Computed values

orthorhombic AlSb (space group Cmcm, No. 63)
functional: GGA-PBEsol
lowest optical phonon at the zone centre (negative if imaginary): 64.77 cm⁻¹

hexagonal Y₃PdNiCuIn₃ (space group P-6, No. 174)
functional: GGA-PBEsol
lowest optical phonon at the zone centre (negative if imaginary): 88.97 cm⁻¹

trigonal MgSnBr₆ (space group P312, No. 149)
functional: PET-MAD-S 1.6 (machine-learned potential)
lowest optical phonon at the zone centre (negative if imaginary): 64.68 cm⁻¹

YPt2P2 (space group P4/nmm)
functional: SevenNet-l3i5 (machine-learned potential)
lowest optical phonon at the zone centre (negative if imaginary): -58.90 cm⁻¹